compound, space group, case, method, remark, result
2H-WTe2, P63/mmc, "sheet, 3 layers", r2SCAN+rVV10, -, mean nearest-neighbour distance 2.722 angstrom; out-of-plane distance between the outermost atoms 17.83 angstrom; average layer spacing d_avg 7.115 angstrom
InAl2As3, "P3m1, no. 156", "(11-20) face, 8.3 Å film", PBE, -, mean nearest-neighbour distance 2.494 angstrom; geometric slab thickness excluding atomic radii 7.157 angstrom; shortest interatomic distance d_min 2.448 angstrom
WMo2Ge4Si2, C2/m, "(001) surface, 18.7 Å film", PBEsol, -, mean nearest-neighbour distance 2.601 angstrom; geometric slab thickness excluding atomic radii 16.83 angstrom; shortest interatomic distance d_min 2.494 angstrom
PtNiGeSi, "P4mm, no. 99", "(110) face, 7.0 Å film", PBEsol, -, mean nearest-neighbour distance 2.417 angstrom; geometric slab thickness excluding atomic radii 4.802 angstrom; shortest interatomic distance d_min 2.363 angstrom
zinc-blende mercury sulfide, -, "(110) face, 4.2 Å film", r2SCAN, -, mean nearest-neighbour distance 2.475 angstrom; geometric slab thickness excluding atomic radii 2.454 angstrom; shortest interatomic distance d_min 2.475 angstrom
LiMg2Ag, Fm-3m, "(110) surface, 11.8 Å film", PBE, -, mean nearest-neighbour distance 2.852 angstrom; geometric slab thickness excluding atomic radii 9.725 angstrom; shortest interatomic distance d_min 2.791 angstrom
TaNbC2, R-3m, "(11-20) surface, 4.7 Å film", LDA, -, mean nearest-neighbour distance 2.146 angstrom; geometric slab thickness excluding atomic radii 3.121 angstrom; shortest interatomic distance d_min 2.091 angstrom
anatase titanium dioxide, "I41/amd, no. 141", "(110) face, 4.0 Å film", PBEsol, -, mean nearest-neighbour distance 1.827 angstrom; geometric slab thickness excluding atomic radii 2.806 angstrom; shortest interatomic distance d_min 1.789 angstrom
TlSe-type TlInTe2, I4/mcm, "(101) surface, 8.1 Å film", LDA, -, mean nearest-neighbour distance 2.857 angstrom; geometric slab thickness excluding atomic radii 6.202 angstrom; shortest interatomic distance d_min 2.622 angstrom
Zn2STe, P3m1, "(11-20) surface, 8.1 Å film", PBEsol, -, mean nearest-neighbour distance 2.352 angstrom; geometric slab thickness excluding atomic radii 6.989 angstrom; shortest interatomic distance d_min 2.246 angstrom
MgS2, "R-3m, no. 166", "(11-20) face, 21.9 Å film", r2SCAN, -, mean nearest-neighbour distance 2.244 angstrom; geometric slab thickness excluding atomic radii 19.79 angstrom; shortest interatomic distance d_min 2.078 angstrom
Nb2Cr2CN, P4mm, "(110) surface, 4.3 Å film", PBEsol, doubtful, mean nearest-neighbour distance 2.032 angstrom; geometric slab thickness excluding atomic radii 2.516 angstrom; shortest interatomic distance d_min 1.966 angstrom
MnFeNi2, "I-4m2, no. 119", "(100) face, 3.6 Å film", PBE, -, mean nearest-neighbour distance 2.392 angstrom; geometric slab thickness excluding atomic radii 2.544 angstrom; shortest interatomic distance d_min 2.363 angstrom
2H-MoTe2, P63/mmc, "sheet, 2 layers", rev-vdW-DF2, -, mean nearest-neighbour distance 2.732 angstrom; out-of-plane distance between the outermost atoms 10.71 angstrom; average layer spacing d_avg 7.085 angstrom
IrNiGeSi, "Pmn21, no. 31", "(100) face, 5.3 Å film", PBE, -, mean nearest-neighbour distance 2.341 angstrom; geometric slab thickness excluding atomic radii 3.533 angstrom; shortest interatomic distance d_min 2.295 angstrom
NaAlSi, P4/nmm, "(100) surface, 6.1 Å film", LDA, -, mean nearest-neighbour distance 2.675 angstrom; geometric slab thickness excluding atomic radii 4.356 angstrom; shortest interatomic distance d_min 2.423 angstrom
KAg2SbTe4, I-42m, "(100) surface, 7.3 Å film", PBEsol, -, mean nearest-neighbour distance 2.783 angstrom; geometric slab thickness excluding atomic radii 6.439 angstrom; shortest interatomic distance d_min 2.665 angstrom
Mn2Fe2Co, "C2/m, no. 12", "(110) face, 11.1 Å film", PBEsol, -, mean nearest-neighbour distance 2.359 angstrom; geometric slab thickness excluding atomic radii 10.07 angstrom; shortest interatomic distance d_min 2.293 angstrom
orthorhombic ruthenium diboride, -, "(100) face, 4.3 Å film", r2SCAN, -, mean nearest-neighbour distance 1.864 angstrom; geometric slab thickness excluding atomic radii 2.691 angstrom; shortest interatomic distance d_min 1.711 angstrom
zinc-blende InSb, F-43m, "(110) surface, 11.7 Å film", PBE, -, mean nearest-neighbour distance 2.860 angstrom; geometric slab thickness excluding atomic radii 9.935 angstrom; shortest interatomic distance d_min 2.841 angstrom
Fe2SSe, "P4mm, no. 99", "nanosheet, 1 layer", rev-vdW-DF2, -, mean nearest-neighbour distance 2.193 angstrom; out-of-plane distance between the outermost atoms 2.611 angstrom; cell parameter a 3.611 angstrom
SrInAl2Sb, "P3m1, no. 156", "(11-20) face, 4.5 Å film", PBEsol, -, mean nearest-neighbour distance 2.821 angstrom; geometric slab thickness excluding atomic radii 3.216 angstrom; shortest interatomic distance d_min 2.690 angstrom
LaFePtSi2, "I-4m2, no. 119", "(100) face, 6.1 Å film", PBE, doubtful, mean nearest-neighbour distance 2.495 angstrom; geometric slab thickness excluding atomic radii 4.383 angstrom; shortest interatomic distance d_min 2.279 angstrom
Fe (iron), -, "thin film exposing the (001) face, about 7 Å thick, with Ti for the outermost Fe", PBE, -, mean nearest-neighbour distance 2.454 angstrom; out-of-plane distance between the outermost atoms 5.712 angstrom; shortest interatomic distance between a substituted site and the remainder of the film 2.448 angstrom